Simulation summary

cubic copper niobium selenide (110)/cubic rubidium chloride (110) heterointerface; r2SCAN+rVV10 with HSE06 band edges; valence band offset of the film with respect to the substrate: 2.56 eV; conduction band offset of the film with respect to the substrate: -1.58 eV
hexagonal silver cobalt oxide (0001)/α-SeO2(100) heterointerface; r2SCAN+rVV10 with HSE06 band edges; valence band offset of the film with respect to the substrate: 1.14 eV; conduction band offset of the film with respect to the substrate: -1.08 eV